Computed values

1. HgCd5Se6 in No. 157: Stillinger-Weber (force field) Debye temperature from elastic constants 237.0 K
2. Pd3NiSi4 in Pm: DFT-PBEsol D(E) averaged from about 0.4 eV below to about 0.4 eV above EF 0.289 states/eV per atom
3. Mg4CoRh3Si2 in Amm2: OFR2 D(E) averaged from about 0.4 eV below to about 0.4 eV above EF 0.456 states/eV per atom
4. PdZnF6 in R-3, Ga substituting for Zn, 1 in 4: DFT-PBEsol substitutional energy -1.3 eV
5. Ca5SbP2 in No. 69: optB86b-vdW D(E) averaged from about 0.4 eV below to about 0.4 eV above EF 0.285 states/eV per atom
6. ordered Cd0.8Hg0.2Se0.2Te0.8(010) surface in No. 8, film thickness 9.1 Å: TM ionization potential 5.3 eV
7. Al5Ni4Nb(101) surface in No. 123, film thickness 8.4 Å: MS0 work function Φ 4.3 eV
8. ZrY14La in No. 123, neutral La-on-Y antisite defect (La(Y)) (site 4 of 5), 32-site supercell: r2SCAN+SOC D(E) averaged from about 0.4 eV below to about 0.4 eV above EF 1.534 states/eV per atom
9. MgTaIr2 in P4/mmm, neutral Ta-on-Mg antisite, 32-atom cell: DFT-r2SCAN D(E) averaged from about 0.4 eV below to about 0.4 eV above EF 0.533 states/eV per atom
10. D4-ordered AgSbTe2(110) surface, film thickness 6.0 Å: PET-OMAD-S (machine-learned potential) surface energy σ 0.2 J m-2
11. SnAg6Sr2 in No. 164: PET-MAD-S 1.6 (machine-learned potential) lowest q = 0 optical phonon frequency ν_opt (minus sign if imaginary) 58.80 cm^-1
12. AlCuCoTa in No. 99: MACE-MPA-0 (machine-learned potential) stiffness matrix element C44 98.25 GPa, ν_VRH 0.308, longitudinal wave speed cL in a polycrystal 5.291 km s⁻¹, polycrystalline transverse sound velocity 2.785 km s⁻¹, Debye temperature from elastic constants 390.3 K
13. SnV2O6(11-20) surface in No. 162, film thickness 9.7 Å: DFT-r2SCAN surface energy σ 0.9 J m-2
14. Al5NAs4 in No. 8, neutral Al vacancy (V(Al)) (site 5 of 5), 50-site supercell: DFT-r2SCAN (remark: doubtful: a label or description may not fit the structure that was computed) average nearest-neighbor outward relaxation at the defect site 0.629 Å
15. Sn2Fe3MnF12 in No. 5: MACE-MPA-0 (machine-learned potential) Γ-point frequency of the computational cell's topmost phonon branch 377.2 cm^-1
16. Mn4AlSnC2 in P-6m2, neutral C vacancy, 32-atom cell: DFT-r2SCAN (remark: not the ground state) average nearest-neighbor outward relaxation at the defect site 0.051 Å, largest displacement magnitude among host-lattice atoms 0.065 Å
17. NiPt6Mn2 in No. 69: PET-OMat-S (machine-learned potential) (remark: not the ground state) heat of formation -0.3 eV/atom
18. V2AgCuO6 in No. 71: PET-MAD-S 1.6 (machine-learned potential) average volume per atom 10 Å^3/atom
19. Al4As3P in Pm-3m: DFT (LDA) incompressibility 94 GPa
20. Ni3RhFe4 in No. 51, neutral Rh-on-Ni antisite defect (Rh(Ni)) (site 3 of 3), 32-site supercell: DFT-r2SCAN maximum atom-resolved spin moment 3.165 μ_B
21. Pt3Sn in P63/mmc, (10-10) surface, 9.8 Å film: LDA (VWN) D(E) averaged from about 0.2 eV below to about 0.2 eV above EF 0.875 states/eV per atom
22. Al4CuTi5 in No. 123: DFT-PBEsol D(E) averaged from about 0.4 eV below to about 0.4 eV above EF 0.892 states/eV per atom
23. Ti2Rh in I4/mmm, Si substituting for Ti, 1 in 18: DFT-HSE06 D(E) averaged from about 0.4 eV below to about 0.4 eV above EF 0.377 states/eV per atom
24. MoNb2ZrN4 in No. 156, neutral Zr vacancy (V(Zr)), 32-site supercell: DFT-r2SCAN average nearest-neighbor outward relaxation at the defect site 0.020 Å, largest displacement magnitude among host-lattice atoms 0.076 Å
25. Sn4TaTi in No. 140, Hf incorporated on the Ti sublattice (Hf(Ti)), 1 in every 4 substituted: MS0 D(E) averaged from about 0.4 eV below to about 0.4 eV above EF 0.565 states/eV per atom
26. SnPb4Se3Te2 in No. 107: DFT-HSE06 computed E_gap 0.8 eV
27. Sr4Ag in I4/m: DFT-PBEsol average volume per atom 42 Å^3/atom
28. Sc13Ag13SO25 in R3: DFT-PBEsol computed max. energy gap near EF 2.178 eV, computed highest occupied to lowest unoccupied eigenvalue gap 2.178 eV
29. Co3PdNi6 in P21/m, (010) surface, 3.5 Å film: DFT-HSE06 magnetic moment per atom 1.2 μ_B/atom
30. Hf3ZrSn2S4Se8 in Cm: r2SCAN+D3(BJ) ρ_calc 6.116 g/cm3, mean nearest-neighbour distance 2.622 Å, lattice parameter along the a axis 37.14 Å, cell parameter along the b axis 3.734 Å, cell parameter along the c axis 6.458 Å, angle between the a and c axes of the conventional cell 100.0 °
31. ZnCr4V5(110) surface in No. 123, film thickness 8.2 Å: DFT-r2SCAN work function Φ 4.9 eV
32. Al2Ni2Co(001) surface in No. 139, film thickness 7.2 Å: r2SCAN+rVV10 work function Φ 4.8 eV